First-principles data

## tetragonal IrCu7 (P4/mmm), V_Cu^{0} (site 2 of 4), 32-atom simulation cell, Cu-rich chemical potentials
PET-OMAD-S (machine-learned potential) results
ΔE_f: 1.63 eV

## ferroelectric LiNbO3 (R3c), neutral O interstitial, 40-atom cell, from the pure elements
revPBE results
remark: doubtful: it includes the strain energy of another functional's geometry
ΔE_f: 2.29 eV